Crystal  Symmetry  System  Functional  V/N [Å3/atom]
ordered Ga0.2In0.8P0.4As0.6  Imm2  biaxially strained by +1% in the (001) plane  HSE06 hybrid DFT  26
Zr2Ge  I4/mcm  -  PET-MAD-S 1.6 (machine-learned potential)  20